DFT results

Compound; Symmetry; Case; Theory; Remark; Result
Im-3m Na(110) on Pm-3m LaMg(110), fit 4; -; -; r²SCAN+rVV10; -; "work of separation 0.828 J/m²; shortest distance across 3.23 Å; contact potential -0.451 eV"
potassium phosphide (10-10) [P63/mmc] on top of tin dioxide (101) [P42/mnm], coincidence cell 2; -; -; r²SCAN+rVV10 with HSE06 band edges; -; "valence offset (film less substrate) 2.94 eV; conduction offset (film less substrate) 0.963 eV"
TaW; Cmmm; -; DFT-r2SCAN; -; formation energy -0.06 eV per atom
Ti5Si4 (001) [P41212] on a silicon (111) [Fd-3m] substrate; -; -; r²SCAN+rVV10 with HSE06 band edges; this method failed a lab check: a barrier's change between two metals on one substrate; "electron barrier 0.401 eV; hole barrier 0.715 eV"
yttrium sulfide (10-1) [P21/m]/silicon (100) [Fd-3m] interface; -; -; r²SCAN+rVV10; -; "work of separation 1.11 J/m²; shortest distance across 2.20 Å"
amorphous SiO2/HfO2 with a mixed-oxide dipole layer (50% Al, 50% Ta); -; -; DFT-r2SCAN; a learned potential made the glass; "threshold shift 0.101 V; added thickness 2.63 Å; energy per cation from its crystalline oxide 0.337 eV"
calcium fluoride (111) [Fm-3m] on top of sodium oxide (111) [Fm-3m]; -; -; r²SCAN+rVV10 with HSE06 band edges; -; "valence offset (film less substrate) -4.04 eV; conduction offset (film less substrate) 1.86 eV"
Ba2Nb5O9 (001) [P4/mmm]/YGe3 (001) [Cmcm] interface; -; -; r²SCAN+rVV10; -; "work of separation 1.23 J/m²; shortest distance across 2.43 Å; contact potential -1.20 eV"
ruthenium diantimonide (110) [Pnnm] on top of InGaP2 (112) [P-4m2] [zincblende (110)]; -; -; r²SCAN+rVV10 with HSE06 band edges; -; "valence offset (film less substrate) 0.137 eV; conduction offset (film less substrate) -1.12 eV"
Co2CuGe2; P-6m2; -; DFT-r2SCAN; -; "smallest cell that fits InP(001) within 2% 70 Å²; strain at the best simple match to InP(001) 5.7 %"
AgScSe2 (10-12) [P-3m1]/tellurium dioxide (100) [P41212] interface; -; -; r²SCAN+rVV10; -; "work of separation 0.646 J/m²; shortest distance across 2.03 Å; interface dipole 1.39 eV"
red lead (100) [Pbam]/silicon (111) [Fd-3m] interface, coincidence cell 2; -; -; r²SCAN+rVV10; -; "work of separation 3.10 J/m²; shortest distance across 1.62 Å; interface dipole 0.0793 eV"
monolayer tungsten sulfoselenide stacked on monolayer MoSSe; -; -; r²SCAN+rVV10; -; "binding energy 17.6 meV/Å²; spacing 3.50 Å; interface dipole 0.0363 eV"
Hf5Ge3; P63/mcm; (10-12)-oriented surface; DFT-r2SCAN; -; surface energy 1.86 J/m²
nickel diantimonide (010) [Pnnm] on an aluminum phosphide (100) [F-43m] substrate, coincidence cell 2; -; -; r²SCAN+rVV10 with HSE06 band edges; this method failed a lab check: a barrier's change between two metals on one substrate; "electron barrier 0.816 eV; hole barrier 1.45 eV"
In0.5625Ga0.4375As0.25P0.75/Al0.1875Ga0.8125As on GaAs(001); -; -; HSE06 + SOC; -; "electron barrier from the first layer into the second 0.158 eV; hole barrier from the first layer into the second -0.149 eV; computed first layer's gap 1.52 eV; computed second layer's gap 1.53 eV"